First-principles data

BaZrB2O6 (space group P2_1, no. 4)
functional: r²SCAN
calculated bandgap: 4.10 eV

Sc4MgZrSi4 (space group P4/m, no. 83)
functional: r²SCAN
calculated bandgap: 0.00 eV

ordered MgGe0.5Si0.5As2 (space group I-4, no. 82)
functional: HSEsol
calculated bandgap: 1.79 eV

NiMnTc2O6 (space group R3, no. 146)
functional: r²SCAN+U
calculated bandgap: 1.41 eV